DFT results

1. tetragonal SrCa2SbN (#123): DFT-r2SCAN B 57.8 GPa